Simulation summary

orthorhombic Cl4 O4 Sc3 V1 in Fmm2, orthorhombic by r2SCAN+D3(BJ) -> mean distance from V to its 4 nearest neighbours 2.052 Å
monoclinic Hf1 Nb1 O8 Sr1 V1 in Cm, monoclinic by HSE06 -> mean distance from V to its 4 nearest neighbours 1.706 Å, mean distance from Nb to its 4 nearest neighbours 1.835 Å